Calculated properties

hexagonal TiNbAl intermetallic in P6$_{3}$/mmc, No. 194; LDA; cell volume per atom: 15.9 Å^3/atom
fluorite-type nickel disilicide, +6.75% shear strain between [110] and [001]; MACE-MPA-0 (machine-learned potential) (remark: without LO-TO splitting); highest-frequency Γ mode without LO–TO splitting: 294 cm-1
CuSnBi in P63mc, at 4 GPa; r2SCAN; cell volume per atom: 23.2 Å^3/atom
hexagonal AlCu intermetallic in P6/mmm, No. 191, +1.2% uniaxial strain along [1-100]; SevenNet-0 (machine-learned potential); softest optical mode frequency at q = 0 (negative if unstable): -91.98 cm-1